MgAg2Zn in Fm-3m, Ca substituting for Mg, 1 in 8
functional: PBEsol
electronic density of states near the Fermi level (within about 0.4 eV): 0.278 states/eV per atom

YCu3Ga2 in P63/mmc
functional: PBEsol
electronic density of states near the Fermi level (within about 0.4 eV): 0.436 states/eV per atom
Voigt–Reuss–Hill shear modulus: 41.21 GPa
Hill-averaged Young's modulus: 109.6 GPa
c11: 184.4 GPa
c12: 110.8 GPa
c13: 60.87 GPa

Ti3Ta2NbRu6 in P-3m1, point defect Zr_Ta, 1 out of 8
functional: PBEsol
electronic density of states near the Fermi level (within about 0.4 eV): 1.005 states/eV per atom

NiAgPd2In in Cm
functional: r²SCAN
electronic density of states near the Fermi level (within about 0.4 eV): 0.547 states/eV per atom
spin polarization near E_F: -38.51 %
largest atomic spin magnetic moment: 1.068 μB

LaSc3Al8 in P3m1, point defect V_Sc^× (next to 12 Al, 1 La and 3 Sc), supercell size: 36 atoms
functional: PBEsol
electronic density of states near the Fermi level (within about 0.4 eV): 0.587 states/eV per atom

ordered W0.6875Mo0.3125 in Pm, point defect V_W^× (site 1 of 8), supercell size: 32 atoms
functional: HISS
electronic density of states near the Fermi level (within about 0.4 eV): 0.339 states/eV per atom

La2ZnIn in P4/mmm, point defect In_Zn^×, supercell size: 32 atoms
functional: r²SCAN
electronic density of states near the Fermi level (within about 0.4 eV): 0.808 states/eV per atom

Pd6InSb in P-6m2, Ga substituting for In, 1 in 6
functional: HSE06
electronic density of states near the Fermi level (within about 0.4 eV): 0.299 states/eV per atom

NbRhNi4 in F-43m, point defect V_Ni^×, supercell size: 24 atoms
functional: mBEEF
electronic density of states near the Fermi level (within about 0.4 eV): 1.113 states/eV per atom

ZrIr2In in P4/mmm, point defect Y_Zr, 1 out of 8
functional: PBEsol
electronic density of states near the Fermi level (within about 0.4 eV): 0.372 states/eV per atom

Ti2V3Fe in R-3m
functional: SG4
electronic density of states near the Fermi level (within about 0.4 eV): 1.114 states/eV per atom

SrIr2Ge2 in I4/mmm
functional: r2SCAN-L
electronic density of states near the Fermi level (within about 0.4 eV): 0.276 states/eV per atom

ZrRhAl5 in P4/mmm
functional: LDA
electronic density of states near the Fermi level (within about 0.4 eV): 0.326 states/eV per atom

Rh6CrReAs8 in Cm
functional: r²SCAN
electronic density of states near the Fermi level (within about 0.4 eV): 0.376 states/eV per atom
spin polarization near E_F: -11.64 %
largest atomic spin magnetic moment: 2.428 μB

La10In3Sb3 in P-62m, neutral In-on-La antisite (14-fold site), 32-atom cell
functional: MS1
electronic density of states near the Fermi level (within about 0.4 eV): 1.052 states/eV per atom

Ti4CoBi2 in C2/c
functional: BEEF-vdW
electronic density of states near the Fermi level (within about 0.4 eV): 1.024 states/eV per atom

Zr6C3N2 in C2/m, neutral N vacancy, 33-atom cell
functional: LDA
electronic density of states near the Fermi level (within about 0.4 eV): 0.314 states/eV per atom

ZrNi5As in P4/mmm, point defect Ni_Zr^×, supercell size: 28 atoms
functional: optB86b-vdW
electronic density of states near the Fermi level (within about 0.4 eV): 0.625 states/eV per atom
spin polarization near E_F: -8.26 %
net spin magnetization integrated over the cell: 0.507 μB
largest atomic spin magnetic moment: 0.338 μB

PdAl2 in Pnma, Cd substituting for Al (10-fold site), 1 in 16
functional: HSE06
electronic density of states near the Fermi level (within about 0.4 eV): 0.136 states/eV per atom

CrAu12In3 in P4/mmm, point defect Cd_In (site 1 of 2), 1 out of 6
functional: WC
electronic density of states near the Fermi level (within about 0.4 eV): 0.365 states/eV per atom
spin polarization near E_F: 0.87 %
net spin magnetization integrated over the cell: 8.628 μB
largest atomic spin magnetic moment: 3.828 μB

PtPdCu6 in P4/mmm, neutral Cu-on-Pd antisite, 32-atom cell
functional: BEEF-vdW
electronic density of states near the Fermi level (within about 0.4 eV): 0.350 states/eV per atom

Hf4RhCu in P4/mmm, Fe substituting for Cu, 1 in 4
functional: r²SCAN
electronic density of states near the Fermi level (within about 0.4 eV): 0.751 states/eV per atom

YFe2SiP in I4mm
functional: HSE06
electronic density of states near the Fermi level (within about 0.4 eV): 0.354 states/eV per atom

Sc3Cu2In in P4/mmm
functional: BLYP
electronic density of states near the Fermi level (within about 0.4 eV): 0.882 states/eV per atom

Mg4RhCu3 in P4/mmm, point defect V_Cu^× (site 1 of 3), supercell size: 32 atoms
functional: PBEsol
electronic density of states near the Fermi level (within about 0.4 eV): 0.396 states/eV per atom

Ti2Sn in P63/mmc
functional: SG4
electronic density of states near the Fermi level (within about 0.4 eV): 0.941 states/eV per atom

Ti2Si in P-62m
functional: PBEsol
electronic density of states near the Fermi level (within about 0.4 eV): 0.712 states/eV per atom

Mg15Sb in P-6m2, point defect Ar_i^×, supercell size: 48 atoms
functional: mBEEF
electronic density of states near the Fermi level (within about 0.4 eV): 0.361 states/eV per atom

Co2PtNi3Al6 in P2/m
functional: r2SCAN+rVV10
electronic density of states near the Fermi level (within about 0.4 eV): 0.330 states/eV per atom
spin polarization near E_F: 5.26 %
largest atomic spin magnetic moment: 1.034 μB

HfZr3N2 in P-3m1
functional: r²SCAN
electronic density of states near the Fermi level (within about 0.4 eV): 0.670 states/eV per atom

V3B2 in P4/mbm, Zn substituting for V (12-fold site), 1 in 18
functional: PBEsol
electronic density of states near the Fermi level (within about 0.4 eV): 0.421 states/eV per atom

Y3Pt2Au3 in P31m, point defect Zr_Y, 1 out of 9
functional: PBEsol+SOC
electronic density of states near the Fermi level (within about 0.4 eV): 0.574 states/eV per atom